DFT results

gas-phase reaction SnH3(iPr) → SnH3 + iPr
functional: a collision-limit estimate on ωB97M-V//PBE0-D3(BJ)
remark: not checked against measurements
upper-limit estimate of log10(k_∞ / s⁻¹) at T = 200 °C: -9.0
upper-limit estimate of log10(k_∞ / s⁻¹) at T = 300 °C: -4.2
upper-limit estimate of log10(k_∞ / s⁻¹) at T = 400 °C: -0.8

gas-phase reaction Ru(PhEt)(dmbd) → Ru(dmbd) + PhEt, PhEt: ethylbenzene, dmbd: 2,3-dimethylbutadiene
functional: a collision-limit estimate on CCSD(T)//PBE0-D3(BJ)
remark: not checked against measurements
upper-limit estimate of log10(k_∞ / s⁻¹) at T = 200 °C: -16.7
upper-limit estimate of log10(k_∞ / s⁻¹) at T = 300 °C: -10.2
upper-limit estimate of log10(k_∞ / s⁻¹) at T = 400 °C: -5.7